Calculated properties

Compound  Symmetry  Case  Functional  Remark  Result  experiment
ordered In0.2Ga0.8Sb  I-4m2, no. 119  -  PET-OMat-S+D3(BJ) (machine-learned potential)  -  K0 48 GPa  -
half-Heusler ScPtSb  -  -  GGA-PBEsol  -  atomic volume 21.0 Å³/atom  -
Sc-Ta-Ag compound ScTaAg  P4/nmm, no. 129  -  TM  -  atomic volume 19.0 Å³/atom  -
ordered Al0.2Ga0.8N  I4/m, no. 87  -  GGA-PBEsol  -  lowest zone-centre optic mode frequency (negative when imaginary) 172.9 cm⁻¹; average high-frequency dielectric constant 7.492; static refractive index n(0) averaged over directions 2.737; optical birefringence (extraordinary minus ordinary) 0.014  Al0.2Ga0.8N (alloy, P63mc): electronic permittivity 4.65 (film, along c, strained on GaN, infrared reflectance fit)
Ti-Au-Ga compound TiAu2Ga  P63/mmc, no. 194  -  GGA-PBEsol  -  E_form -0.32 eV per atom  -
vanadium silver aluminum carbide V4AgAlC2  P-6m2, no. 187  -  GGA-PBEsol  without LO-TO splitting  maximum zone-center phonon frequency (no LO-TO splitting) 731 cm⁻¹  -
ordered Mg0.75Hg0.25S  P-43m, no. 215  under uniaxial strain of -2.25% in the [001] direction, other dimensions fixed  DFT-LDA  -  strain energy per atom 3.072 meV/atom; tension-positive uniaxial stress -1.720 GPa  -
MgGa2SiN4  I-42m, no. 121  -  vdW-DF-cx  -  calculated Eg (direct) 3.121 eV  -
Pb7S5Se2  R-3m, no. 166  -  B3LYP+SOC  -  atomic volume 28.8 Å³/atom  -
rock-salt magnesium selenide  Fm-3m, no. 225  -  GGA-PBEsol  -  total energy with respect to the NiAs structure type -8.83 meV/atom  -
InAl2NAs2  I-4m2, no. 119  under biaxial strain of +2% in the (001) plane  GGA-PBEsol  -  strain energy per atom 5.894 meV/atom; direction-averaged in-plane stress σip (positive for tension) 2.527 GPa  -
ordered Cs0.5Na0.5MgAs  P4mm, no. 99  -  M05-2X  -  calculated electronic band gap 3.35 eV  -
copper cobalt palladium arsenide CuCoPd2As2  P-4m2, no. 115  -  GGA-PBEsol  -  lowest zone-centre optic mode frequency (negative when imaginary) 52.08 cm⁻¹  -
VWMoRu  F-43m  -  GGA-PBEsol  -  K0 287 GPa  -
titanium(IV) nitride  R-3m, no. 166  -  SCAN0  -  calculated electronic band gap 1.48 eV  Ti3N4 (phase not stated): optical gap 0.93 eV
indium tin telluride InSnTe  R-3m, no. 166  -  rVV10  -  atomic volume 37.6 Å³/atom  -
Sc2GeSe  R-3m  +2.25% shear strain between [0001] and [1-100]  DFT-LDA  without LO-TO splitting  maximum zone-center phonon frequency (no LO-TO splitting) 273 cm⁻¹  -
ordered CsCd0.5Zn0.5F3  Fm-3m, no. 225  -  CAM-B3LYP  -  calculated electronic band gap 8.88 eV  -
Na2Li4AcScP4  C2/m  -  HSEsol  -  K0 53 GPa  -
Si2CN4  Aea2  +0.75% shear strain between [001] and [100]  TASK  -  calculated Eg (direct) 5.783 eV  -
LaZnGa  P63/mmc  -  HSE06 hybrid DFT  without LO-TO splitting  maximum zone-center phonon frequency (no LO-TO splitting) 193 cm⁻¹  -
L12 Pt3Ag  Pm-3m  +1% uniaxial strain along [110]  WC+SOC  -  calculated electronic band gap 0.00 eV  -
Si3C  P-3m1, no. 164  -  GGA-PBEsol  -  lowest zone-centre optic mode frequency (negative when imaginary) 90.92 cm⁻¹  -
Mg3Ga  Pm-3m  -  optPBE-vdW  -  atomic volume 20.7 Å³/atom  -